Computed values

- magnesium nickel manganese oxide (MgNiMn3O8) in R-3m, no. 166: r2SCAN+U electron mass (in the ab plane) 1.4 m_e, electron mass (along c) 1.8 m_e
- potassium silver protactinium selenide (KAgPaSe3) in Cmcm, no. 63: r2SCAN+rVV10 electron mass (along a) 2.9 m_e, electron mass (along b) 11 m_e, electron mass (along c) 14 m_e
- C20H22O6 in C2, no. 5: r2SCAN+rVV10 electron mass (along b) 1.0 m_e, electron mass (at 4° from c) 2.1 m_e, electron mass (at 4° from the normal to the bc plane) 6.9 m_e
- Ba2O5S in C2/m, no. 12: DFT (r2SCAN) electron mass (along b) 0.52 m_e, electron mass (at 6° from the normal to the ab plane) 0.57 m_e, electron mass (at 6° from a) 0.63 m_e
- Ca2Sr2P2O in I4/mmm, no. 139: DFT (r2SCAN) electron mass (in the ab plane) 0.23 m_e, electron mass (along c) 1.0 m_e
- La2Ti2O7 in Cmc21: DFT (r2SCAN) electron mass (along a) 0.91 m_e, electron mass (along c) 3.3 m_e, electron mass (along b) 10 m_e
- lithium manganese tin oxide (Li2MnSn3O8) in R-3m, no. 166: r2SCAN+U electron mass (in the ab plane) 0.36 m_e, electron mass (along c) 0.43 m_e
- bismuth scandium indium oxide (BiScIn2O6) in R3, no. 146: DFT (r2SCAN) electron mass (in the ab plane) 1.5 m_e, electron mass (along c) 1.7 m_e
- rubidium sodium tin arsenide (RbNaSn2As2) in P3m1, no. 156: r2SCAN+rVV10 electron mass (in the ab plane) 0.23 m_e, electron mass (along c) 0.38 m_e
- Mn4SiO7 in P63, no. 173: r2SCAN+U electron mass (along c) 6.3 m_e
- RuSbO4 in P2/c, no. 13: DFT (r2SCAN) electron mass (at 3° from [10−1]) 2.0 m_e, electron mass (along b) 6.3 m_e, electron mass (at 10° from [101]) 12 m_e
- copper vanadium sulfide (CuVS3) in Pnma, no. 62: DFT (r2SCAN) electron mass (along b) 0.73 m_e, electron mass (along c) 7.2 m_e, electron mass (along a) 8.9 m_e
- Zn2TiON2 in Cmc21: DFT (r2SCAN) electron mass (along c) 0.78 m_e, electron mass (along a) 2.0 m_e, electron mass (along b) 2.6 m_e
- Al4BaNa2Si4O16 in Iba2, no. 45: DFT (r2SCAN) electron mass (along b) 0.48 m_e, electron mass (along c) 0.49 m_e, electron mass (along a) 0.49 m_e
- YSc3B4O12 in P-1, no. 2: DFT (r2SCAN) electron mass (at 18° from [110]) 1.7 m_e, electron mass (at 14° from [101]) 2.0 m_e, electron mass (at 18° from [1−1−1]) 2.1 m_e
- C6H10Ba2O12S2 in P21/m: r2SCAN+rVV10 electron mass (along a) 1.8 m_e, electron mass (along b) 34 m_e
- In4CdP4S in R3m, no. 160: r2SCAN+rVV10 electron mass (in the ab plane) 0.096 m_e, electron mass (along c) 0.098 m_e
- calcium manganese vanadium oxide (Ca2MnVO7) in Cm, no. 8: r2SCAN+U electron mass (at 5° from a) 1.5 m_e, electron mass (along b) 12 m_e, electron mass (at 5° from the normal to the ab plane) 12 m_e
- strontium zinc cobalt oxide (Sr3ZnCoO6) in C2/c, no. 15: r2SCAN+U electron mass (along b) 8.9 m_e, electron mass (normal to the bc plane) 12 m_e
- C6H3Cl2OTl in P21/c, no. 14: r2SCAN+rVV10 electron mass (at 2° from a) 0.73 m_e, electron mass (along b) 14 m_e, electron mass (at 2° from the normal to the ab plane) 15 m_e
- potassium magnesium fluoride (K4Mg3F10) in I4/mmm, no. 139: DFT (r2SCAN) electron mass (in the ab plane) 0.59 m_e, electron mass (along c) 1.5 m_e
- rubidium iron hydride (RbFeH4) in C2/m, no. 12: DFT (r2SCAN) electron mass (along c) 0.65 m_e, electron mass (normal to the bc plane) 37 m_e
- Am2InSbO7 in Imma, no. 74: DFT (r2SCAN) electron mass (along b) 4.6 m_e, electron mass (along c) 7.5 m_e, electron mass (along a) 11 m_e
- cesium protactinium uranium sulfide (Cs2PaU2S6) in C2/m, no. 12: r2SCAN+rVV10 electron mass (along b) 0.55 m_e, electron mass (at 2° from the normal to the bc plane) 0.72 m_e, electron mass (at 2° from c) 1.3 m_e
- MnSnVF6 in P-31c: r2SCAN+U electron mass (in the ab plane) 0.74 m_e, electron mass (along c) 0.64 m_e
- potassium sodium vanadium fluoride (K2NaVF6) in R-3m, no. 166: r2SCAN+U electron mass (in the ab plane) 30 m_e
- AsCl11 in P-1, no. 2: r2SCAN+rVV10 electron mass (at 18° from [01−1]) 1.4 m_e, electron mass (at 11° from [011]) 1.7 m_e, electron mass (at 6° from a) 3.8 m_e
- KTl2Co2F7 in C2: r2SCAN+U electron mass (along c) 0.70 m_e, electron mass (along b) 0.79 m_e, electron mass (normal to the bc plane) 42 m_e
- Cs3Er3US8 in R-3m: r2SCAN+rVV10 electron mass (in the ab plane) 3.2 m_e
- C6H4Cl2CuN2 in P21/c, no. 14: r2SCAN+rVV10 electron mass (at 3° from c) 3.7 m_e, electron mass (at 3° from the normal to the bc plane) 8.4 m_e
- calcium titanium oxide (CaTi2O5) in C2, no. 5: DFT (r2SCAN) electron mass (along b) 0.70 m_e, electron mass (along [101]) 1.4 m_e, electron mass (at 20° from c) 3.3 m_e
- rubidium thallium calcium chloride (RbTl2CaCl5) in Immm, no. 71: r2SCAN+rVV10 electron mass (along a) 1.3 m_e, electron mass (along c) 1.7 m_e, electron mass (along b) 1.7 m_e